compound & space group & theory & remark & formation energy [eV/atom] \\
\hline
Mg$_{2}$TiCrO$_{6}$ & P4/mmm, No. 123 & PBE & - & -2.2 \\
Ba$_{2}$ZrGeO$_{6}$ & Amm2, No. 38 & optB86b-vdW & doubtful: it includes the strain energy of another functional's geometry & -3.0 \\